ordered Ge$_{0.75}$Si$_{0.25}$O$_2$ (P2), -1% isotropic strain within the (001) plane by GLLB-SC → calculated E$_g$ (direct) 4.961 eV
ScGa (Pm-3m) by PBE → bulk modulus B 77 GPa
SnCuBi4Te8, sheet by r2SCAN → DOS within ~0.2 eV of E$_F$ 0.309 states/eV per atom
C$_2$NbSi (P3m1) by PET-OMat-S (machine-learned potential) → G$_{VRH}$ 58.23 GPa, VRH Young's modulus 158.2 GPa, second-order elastic constant C$_{11}$ 322.2 GPa, second-order elastic constant C$_{12}$ 108.6 GPa, second-order elastic constant C$_{13}$ 111.5 GPa, second-order elastic constant C$_{33}$ 375.0 GPa
PrBiTe2Cl2 (P4mm, no. 99) by HSE03 (remark: doubtful: the step to a band edge, which was taken from another method's bands, may not hold here) → calculated energy band gap 1.68 eV
Al$_2$BInSb$_4$ (P3m1) by PET-OMAD-S (machine-learned potential) → lowest Γ-point phonon frequency excluding acoustic modes (imaginary reported as negative) 20.60 cm⁻¹
CsCl-type thallous bromide by PET-MAD-S 1.6 (machine-learned potential) → formation enthalpy -1.09 eV atom⁻¹ [observed: formation enthalpy = -41.2 kcal/mol (298 K)]
ordered Ta$_{0.5}$Nb$_{0.5}$C (P-3m1) by PET-MAD-S 1.6 (machine-learned potential) → volume 11.2 A^3/atom
ordered Cd$_{0.5}$Zn$_{0.5}$PbO$_2$ (P4mm), at 3 gigapascals by rev-vdW-DF2 → unit cell dimension a 4.042 Å, lattice parameter c 15.42 Å, crystal density 8.650 g/cc, nearest-neighbor distance averaged over all atoms 2.205 Å, Pb-site bond length averaged over the 4 nearest neighbours 2.343 Å
C$_3$MoTaW (P3m1) by PBEsol → volume 10.4 A^3/atom
AlGaNP (Pmm2) by rVV10 (remark: doubtful) → DOS within ~0.2 eV of E$_F$ 0.033 states/eV per atom
ordered CdS$_{0.75}$Se$_{0.25}$ (P-43m), +2% axial strain along [110] at fixed cross-section by GLLB-SC → hole eff. mass (directional harmonic avg.) 0.348 m_e
AlBN$_2$ (P3m1), +3% (0001) biaxial strain, out-of-plane dimension fixed by PBEsol → hole eff. mass (directional harmonic avg.) 0.840 m_e, E(ε) − E(0) 26.69 meV atom⁻¹, direction-averaged in-plane stress σ$_{ip}$ (positive for tension) 16.38 GPa
As$_4$I$_4$SSe$_3$ (Pm), same cell size and shape as Sb$_4$SSe$_3$I$_4$ by LDA → hole eff. mass (directional harmonic avg.) 1.426 m_e
Pt$_2$Se$_6$Ta (C2/m) by optB88-vdW → volume 23.0 A^3/atom
CuAlCl2Br2 (Cm), -2% uniaxial strain along [010] by PET-OMat-S+D3(BJ) (machine-learned potential) → E(ε) − E(0) 2.122 meV atom⁻¹, uniaxial stress (+ tensile, − compressive) -1.505 GPa